Simulation summary

Crystal; Space group; Case; Method; Remark; Result
Ba₂AuN; R3m; -; HISS; -; calculated band gap 1.49 eV
TaNbMoP₃; Cm; (010) surface, t_film = 9.8 Å; vdW-DF3-opt2; -; E_vac − EF 4.55 eV
LiH3O2; C2/m; neutral H vacancy (site 2 of 2), 48-atom cell; TM; -; "total spin magnetic moment of the cell 1 μ_B; maximum spin magnetic moment on a single atom 0.524 μ_B"
CoNiCu₄; P3m1; (112̄0) surface, t_film = 3.7 Å; r2SCAN; -; E_vac − EF 4.39 eV
CsTlSe₂; I4/mcm; -; r2SCAN; -; heat of formation -0.82 eV per atom
Cu₇In; Fm3̄m; neutral Cu vacancy (V_Cu) (next to 12 Cu), 32-atom simulation cell, In-rich chemical potentials; vdW-DF2; -; formation enthalpy 0.65 eV
FePtPdNi; I4̄m2; neutral antisite Pt on the Pd sublattice (Pt_Pd), 32-atom supercell; r2SCAN; -; "average nearest-neighbor outward relaxation at the defect site 0.001 Å; maximum host-atom displacement 0.022 Å"
SnGe₅; P3̄m1; -; WC; doubtful; DOS within ~0.4 eV of EF 0.138 states/eV per atom